First-principles data

Ag6CuLiO4 [C2] by GGA-PBE (remark: doubtful: the cell's symmetry or starting geometry may have kept it from a lower structure) => minimum first-shell coordination distance d_min of O 2.029 angstrom, maximum first-shell bond length around oxygen 2.168 angstrom
Mg2InVO6 [Cc] by r²SCAN => minimum first-shell coordination distance d_min of O 1.714 angstrom, maximum first-shell bond length around oxygen 2.152 angstrom
SnCd3Sc2O8 [Cm] by r²SCAN => minimum first-shell coordination distance d_min of O 1.975 angstrom, maximum first-shell bond length around oxygen 2.391 angstrom
tetragonal perovskite TiBaO3, +2% [100] uniaxial strain, lateral dimensions fixed by r²SCAN (remark: doubtful) => minimum first-shell coordination distance d_min of O 1.814 angstrom
MgCd2Zn3O6 [P3m1], +1% biaxial strain in the (0001) plane by LDA (remark: doubtful) => minimum first-shell coordination distance d_min of O 1.913 angstrom
Ti2ZrGeO8 [Cm] by LDA => minimum first-shell coordination distance d_min of O 1.837 angstrom, maximum first-shell bond length around oxygen 2.133 angstrom
VO2(B) by GGA-PBE => minimum first-shell coordination distance d_min of O 1.693 angstrom, maximum first-shell bond length around oxygen 2.107 angstrom
Ga3AsP2O12 [C2] by r²SCAN => minimum first-shell coordination distance d_min of O 1.528 angstrom, maximum first-shell bond length around oxygen 1.840 angstrom